First-principles data

orthorhombic MoAg (Pmma, #51) was studied in MACE-MPA-0 (machine-learned potential), where its E_form equals 0.47 eV/atom.
cubic Tm₃PbGe (Pm3̄m, #221) was studied in DFT (LDA), where its magnetization M equals 0.93 μB per atom.
Within DFT-PBEsol, tetragonal Co₂Pt₄AuCu (P4mm, #99) ((110) in-plane biaxial strain of -3%) is found to have an out-of-plane strain normal to (110) of 3.726 %.
Within r2SCAN+rVV10, monoclinic AgCuSe₆ (C2/m, #12) ((100) in-plane biaxial strain of -1%) is found to have an average volume per atom of 24.2 Å^3/atom.
Within DFT-PBEsol, tetragonal Ni₃Mg (I4/mmm, #139) is found to have a mean magnitude of the group velocity on the Fermi surface of 1.741 10⁵ m/s, a near-E_F spin polarization of -54.94 % and a largest atomic spin magnetic moment of 0.422 μB.
cubic Cs₂RbRhO₆ (Fm3̄m, #225) ((001) in-plane biaxial strain of +2%, no out-of-plane cell relaxation) was studied in DFT (r2SCAN), where its strain-induced change in total energy equals 3.936 meV atom⁻¹ and its average in-plane normal stress (+ tensile, − compressive) equals 1.711 GPa.
Sn2V2SSe7 (P3m1) (on the lattice of Ti2V2SSe7) was studied in SOGGA, where its computed band gap equals 0.00 eV.
Within r2SCAN+D3(BJ), monoclinic C₆H₆N₂OS₂ (P2₁, #4) (external pressure of 1 GPa) is found to have a volume change of -6.066 %.
Within HISS, Co4Pt6Ni2CuAu3 (P1) is found to have a magnetization M of 0.73 μB per atom.
Within MACE-MPA-0 (machine-learned potential), Na2YAsO4 (P2/m) (remark: without LO-TO splitting) is found to have a highest-frequency Γ mode without LO–TO splitting of 487 1/cm.
Within TM, Pt4Ni3 (R3) (spins alternating (0001) planes) is found to have a magnetization M of 0.00 μB per atom.
Within DFT-PBEsol, HfSi3C4 (P-43m) (Imm2 order with 50% unlike pairs) is found to have an extinction coefficient k at 193 nm of 2.468, a long-wavelength refractive index n_∞ averaged over polarisation directions of 3.182 and a Δn (n_e − n_o) of 0.000.
Within DFT (r2SCAN), monoclinic SrGaTaSe₅ (C2/c, #15) is found to have an average volume per atom of 26.9 Å^3/atom.
Within HSEsol, monoclinic Si₂GeO₆ (C2, #5) is found to have a computed minimum direct band gap of 6.795 eV.
triclinic Zr₁₀CrW (P1̄, #2) ((001) in-plane biaxial strain of +0.8%) was studied in HISS, where its density of states N(E) averaged over approximately E_F ± 0.4 eV equals 0.919 states/eV per atom.
orthorhombic MgAg₂GeSe₄ (Fmm2, #42) was studied in DFT (r2SCAN), where its average volume per atom equals 25.8 Å^3/atom.
Within DD-PBE0, trigonal Mg₂HgCdTe₄ (P3m1, #156) is found to have a computed band gap of 1.19 eV.
PdNi2Sn (P4/mmm) was studied in DFT (LDA), where its density of states N(E) averaged over approximately E_F ± 0.2 eV equals 0.580 states/eV per atom and its mean magnitude of the group velocity on the Fermi surface equals 1.709 10⁵ m/s.
tetragonal W₃Ag₂Ni (P4/mmm, #123) (same cell size and shape as W₃Ir₂Ni) was studied in DFT (r2SCAN), where its elastic constant C33 equals 385.3 GPa, its elastic constant C44 equals 170.1 GPa, its isotropic Poisson ratio (VRH) equals 0.364, its aggregate compressional wave velocity V_P equals 5.087 km/s, its polycrystalline transverse sound velocity equals 2.353 km/s and its Debye temperature Θ_D from the average sound velocity equals 324.9 K.
Within TPSS, In2O3 (Cmcm) (remark: doubtful: it includes the strain energy of another functional's geometry) is found to have an E_form of -1.49 eV/atom. In experiments on In2O3 (Ia-3), the formation enthalpy is -930.9 kJ/mol (298 K).
Within hybrid DFT (HSE06), Cd2CrAl3O8 (R-3m) (on the lattice of Zn2CrAl3O8) is found to have a computed band gap of 4.53 eV.
Within DFT (r2SCAN), cubic Cs₂NaSbF₆ (Fm3̄m, #225) is found to have a median ħω of optical transitions of 11.80 eV.
Within DFT (r2SCAN), orthorhombic NbV₂Ge₆ (C222, #21) ((010) in-plane biaxial strain of -0.75%) is found to have a computed band gap of 0.00 eV.
A freestanding sheet of Sn₄Se₃Te (in-plane strain: +0.75%, biaxial) was studied in DFT-PBEsol (remark: doubtful), where its hole effective mass (harmonic mean over directions) equals 0.083 mₑ.